at 1550 nm, r2SCAN carried to HSE06's gap by Miller's rule gives NaAsP2S6 in P1, No. 1 (wavelength: 1550) a largest effective nonlinear optical coefficient d$_{eff}$ under phase matching at 1550 nm of 25.25 pm/V, a phase-matched second-harmonic figure of merit d_eff²/n³ at a fundamental wavelength of 1550 nm of 48.71 pm²/V², a powder d$_{eff}$ (λ = 1550 nm) of 31.06 pm/V and a max. d$_{SHG}$ (all polarizations parallel, λ = 1550 nm) of 70.41 pm/V.